* α-cristobalite GeO2 (P41212), (101) surface, 12.3 Å film: SCAN+rVV10 (remark: doubtful: it includes the strain energy of another functional's geometry) specific surface energy 0.7 J m⁻²
* Mg2AgAlSe4 (100) surface (I-42m), 8.9 Å slab: PBEsol specific surface energy 0.7 J m⁻²
* chromium aluminum carbide (Cr2AlC) (R3m), (11-20) face, 5.6 Å slab: HISS (remark: doubtful: it includes the strain energy of another functional's geometry) specific surface energy 0.6 J m⁻²
* CaScNi2Al4 (Amm2), (010) surface, 6.0 Å film: r2SCAN specific surface energy 1.6 J m⁻²
* CaMg5La4 (101) surface (P4/mmm), 15.4 Å slab: r2SCAN+D3(BJ) specific surface energy 1.0 J m⁻²
* RbCl2F (Cm), (010) surface, 4.6 Å film: HSE06 specific surface energy 0.1 J m⁻²
* Ti3Ge (Cmcm), (110) surface, 10.0 Å film: r2SCAN+SOC (remark: doubtful: it includes the strain energy of another functional's geometry) specific surface energy 2.2 J m⁻²
* AgCuSb (100) surface (I4/mmm), 8.3 Å slab: PET-OMAD-S (machine-learned potential) specific surface energy 0.9 J m⁻²
* Cd4HgSSe4 (100) surface (Imm2), 4.3 Å slab: BLYP (remark: doubtful: it includes the strain energy of another functional's geometry) specific surface energy 0.2 J m⁻²
* ScIn2N3 (P-3m1), (10-10) surface, 11.3 Å film: HSE06 (remark: doubtful: it includes the strain energy of another functional's geometry) specific surface energy 2.9 J m⁻²
* Tl5Cl3Br2 (010) surface (C2/m), 8.8 Å slab: HSE06 specific surface energy 0.1 J m⁻²
* wolframite-type GaTaO4 (P2/c), (010) surface, 5.6 Å film: HISS+SOC (remark: doubtful: it includes the strain energy of another functional's geometry) specific surface energy 0.7 J m⁻²
* FePdNi4 (C2/m), (100) surface, 11.3 Å film: HSE06 (remark: doubtful: it includes the strain energy of another functional's geometry) specific surface energy 1.8 J m⁻²
* ScAgTe2 (11-20) surface (R3m), 6.3 Å slab: HISS+SOC (remark: doubtful: it includes the strain energy of another functional's geometry) specific surface energy 0.4 J m⁻²
* Ba2ZnAl2 (010) surface (Immm), 13.7 Å slab: r2SCAN (remark: doubtful: it includes the strain energy of another functional's geometry) specific surface energy 0.7 J m⁻²
* Ag3In (100) surface (I4/mmm), 6.2 Å slab: r2SCAN specific surface energy 0.9 J m⁻²